First-principles data

At the r2SCAN level, the Bi_{Mg} defect in tetragonal Mg2Cd3HgTe6 (#115) (1 in every 8 substituted) shows a lattice constant a of 4.683 Å, a lattice constant c of 19.38 Å, a mean distance from the doped site to its 4 nearest neighbours of 3.060 Å and a change in volume per atom of 1.692 %.

According to PBEsol, the Mn_{Cu} defect (site 2 of 2) in orthorhombic Ag5Cu3 (#25) (1 in every 12 substituted) has a lattice constant a of 2.816 Å, a lattice constant b of 5.672 Å, a lattice constant c of 7.419 Å, a mean distance from the doped site to its 12 nearest neighbours of 2.710 Å and a change in volume per atom of 0.617 %.

According to r2SCAN, CaNiSb2 (P4/nmm) has a lattice constant a of 4.342 Å, a lattice constant c of 9.939 Å, a density of 6.068 g/cm³, a mean distance to the nearest neighbour of 2.845 Å and a shortest distance between two atoms of 2.518 Å.

At the r2SCAN+D3(BJ) level, monoclinic In2Ga4Te5Se (#8) shows a lattice constant a of 17.73 Å, a lattice constant b of 4.112 Å, a lattice constant c of 10.68 Å, a density of 5.393 g/cm³, a mean distance to the nearest neighbour of 2.600 Å and a β of the conventional cell of 104.2 °.

According to r2SCAN, the B_{N} defect (next to 6 V) in hexagonal NbVN2 (#187) (1 in every 24 substituted) has a lattice constant a of 2.892 Å, a lattice constant c of 16.02 Å, a mean distance from the doped site to its 6 nearest neighbours of 2.108 Å and a change in volume per atom of 0.511 %.

According to PBEsol, the Bi_{Pb} defect (site 1 of 4) in monoclinic Pb7Se5Te2 (#12) (1 in every 21 substituted) has a lattice constant a of 7.581 Å, a lattice constant b of 4.352 Å, a lattice constant c of 25.39 Å, a mean distance from the doped site to its 6 nearest neighbours of 2.975 Å and a change in volume per atom of -0.044 %.

According to r2SCAN, Pb substituting for Ru in CsCl-type RuSi (Pm-3m) (25% Pb) has a lattice constant a of 3.150 Å, a mean distance from the doped site to its 8 nearest neighbours of 2.843 Å and a change in volume per atom of 25.04 %.

According to r2SCAN, the Sb_{Si} defect in chalcopyrite MgSiP2 (1 in every 16 substituted) has a lattice constant a of 5.739 Å, a lattice constant c of 10.26 Å, a mean distance from the doped site to its 4 nearest neighbours of 2.542 Å and a change in volume per atom of 1.266 %.